- COOH(ads) → CO2(ads) + H(ads) on the Rh(100) surface: r2SCAN+rVV10//rev-vdW-DF2 (remark: the same calculation in rev-vdW-DF2 missed its lab check) reaction barrier measured from the adsorbed reactant 1.17 eV
- CH3OH* dissociating to CH3O* + H* on Ru(0001) at 1.9 chd/nm², 1.59 nm² cell, chd: 1,3-cyclohexadiene: optB88-vdW//rev-vdW-DF2 (remark: the same calculation in rev-vdW-DF2 missed its lab check on clean surfaces' barriers) reaction barrier measured from the adsorbed reactant 0.67 eV, reverse reaction barrier with respect to separately adsorbed products 1.16 eV
- elementary step CH3OH* → CH3O* + H* at the Hf/N-terminated (100) surface of HfN: r2SCAN+rVV10//rev-vdW-DF2 (remark: the same calculation in rev-vdW-DF2 missed its lab check) reaction barrier measured from the adsorbed reactant 0.32 eV, apparent activation energy relative to the gas-phase reactant -0.71 eV
- reaction Ni(EtCp)2* → Ni(EtCp)* + (EtCp)* on Ni/Si-terminated NiSi(111) precovered with 5.2 Cl per nm², surface cell area 1.54 nm²: optB88-vdW//rev-vdW-DF2 (remark: the same calculation in rev-vdW-DF2 missed its lab check on clean surfaces' barriers; the layer rearranges into a higher form than its reference, and a lower one may exist; the search may have missed a lower arrangement of the layer; a lower path may have been missed; DFT didn't follow the whole path; the saddle is mainly another motion than the bond's breaking) reaction barrier measured from the adsorbed reactant 1.12 eV
- reaction Al(CH3CH(CH2)CH3)3* → Al(CH3CH(CH2)CH3)2* + CH3CH(CH2)CH3* on Al-terminated RuAl(100) precovered with 6.2 CO per nm², surface cell area 1.61 nm²: RPBE//rev-vdW-DF2 (remark: the layer rearranges into a higher form than its reference, and a lower one may exist; an adsorbed state may be short-lived; the barrier may be far too high, as the path may not begin at the reactant's lowest pose; only an estimate, as no saddle converged; the reactant is unbound in this method, so this means little) reaction barrier measured from the adsorbed reactant 1.39 eV
- the reaction SiH3N(CH3)2* → SiH2N(CH3)2* + H* on Si-terminated tetragonal WSi2(112) precovered with 12.9 O per nm², 1.24 nm² cell: optB88-vdW//rev-vdW-DF2 (remark: the same calculation in rev-vdW-DF2 missed its lab check on clean surfaces' barriers; the surface itself rearranges; may include a further rebuilding of the surface) reaction barrier measured from the adsorbed reactant 1.35 eV, ΔΔE_TS (covered − clean, each vs. gas phase) 0.64 eV
- reaction Al(CH3CH(CH2)CH3)(acac)* → Al(CH3CH(CH2)CH3)* + acac* on Al-terminated NiAl(100), acac: acetylacetonate: rev-vdW-DF2 (remark: this method missed its lab check) reaction barrier measured from the adsorbed reactant 0.90 eV
- the reaction Ru(cyclo[C(CHCH3)CHCHCHCH])* → Ru* + cyclo[C(CHCH3)CHCHCHCH]* on Ru/Si-terminated CsCl-type RuSi(110) precovered with 12.3 Si per nm², 0.97 nm² cell: rev-vdW-DF2 (remark: this method missed its lab check on clean surfaces' barriers; the surface itself rearranges) reaction barrier measured from the adsorbed reactant 1.32 eV, reverse reaction barrier with respect to separately adsorbed products 1.36 eV, ΔΔE_TS (covered − clean, each vs. gas phase) -1.32 eV
- scission of Zr(C2H4)Cl3* into ZrCl3* and C2H4* on Al-terminated ZrAl3 (110) in the D0₂₃ (ZrAl3-type) structure: RPBE//rev-vdW-DF2 reaction barrier measured from the adsorbed reactant 1.10 eV
- CH3CH2OH(ads) → CH3CH2O(ads) + H(ads) on Mo(110) at a (CH3)3CN precoverage of 2.9 nm⁻², surface cell area 1.75 nm²: r2SCAN+rVV10//rev-vdW-DF2 (remark: the same calculation in rev-vdW-DF2 missed its lab check on clean surfaces' barriers) reaction barrier measured from the adsorbed reactant 0.41 eV, reverse reaction barrier with respect to separately adsorbed products 2.10 eV
- reaction Ta(N(CH3)2)5(NH3)* → Ta(HN(CH3)2)(N(CH3)2)4(NH2)* on N-terminated ε-TaN(10-11): r2SCAN+rVV10//rev-vdW-DF2 (remark: the same calculation in rev-vdW-DF2 missed its lab check; further bonds break past the saddle) reaction barrier measured from the adsorbed reactant 0.27 eV
- the reaction Cu(P(CH3)3)(Cp)* → Cu(Cp)* + P(CH3)3* on Al-terminated θ-CuAl2(001) precovered with 6.6 CH3 per nm², 1.83 nm² cell: optB88-vdW//rev-vdW-DF2 (remark: the same calculation in rev-vdW-DF2 missed its lab check on clean surfaces' barriers; the surface itself rearranges; the layer rearranges into a higher form than its reference, and a lower one may exist) reaction barrier measured from the adsorbed reactant 0.81 eV, apparent activation energy relative to the gas-phase reactant -0.07 eV
- HCHO(ads) → CH2(ads) + O(ads) on Ir(111) at a CH2CHCH2 precoverage of 2.9 nm⁻², surface cell area 1.03 nm²: optB88-vdW//rev-vdW-DF2 (remark: the same calculation in rev-vdW-DF2 missed its lab check on clean surfaces' barriers) reaction barrier measured from the adsorbed reactant 1.01 eV, reverse reaction barrier with respect to separately adsorbed products 1.27 eV, ΔΔE_TS (covered − clean, each vs. gas phase) 0.11 eV
- dissociation of adsorbed Si3H8 into SiH3SiH2SiH2* and H* on Si-terminated Mo3Si(110) bearing 3.7 PF3 per nm², surface cell area 1.35 nm²: RPBE//rev-vdW-DF2 (remark: the layer rearranges into a higher form than its reference, and a lower one may exist; the reactant is unbound in this method, so this means little) reaction barrier measured from the adsorbed reactant 0.13 eV
- surface decomposition of SiCl2I2* to SiCl2I* + I* on the Si termination of Mo5Si3(110): r2SCAN+rVV10//rev-vdW-DF2 (remark: the same calculation in rev-vdW-DF2 missed its lab check; DFT didn't follow the whole path) reaction barrier measured from the adsorbed reactant 0.23 eV, apparent activation energy relative to the gas-phase reactant -0.52 eV
- SiH2I2* dissociation to SiHI2* + H* over Br-precovered (8.8 nm⁻²), Si-terminated C54-TiSi2(111), surface cell area 1.36 nm²: optB88-vdW//rev-vdW-DF2 (remark: the same calculation in rev-vdW-DF2 missed its lab check on clean surfaces' barriers; the surface itself rearranges; the layer rearranges into a lower form than its reference; the layer has a lower arrangement that the search missed; the barrier may be too high, as the path starts above the reactants' lowest state; counts from the reactant's rearranged layer; the top may be too high, as its layer is in a higher form than the reactant's; the search may have missed a lower arrangement of the layer; may include a further rebuilding of the surface; the layer is metastable) reaction barrier measured from the adsorbed reactant 2.13 eV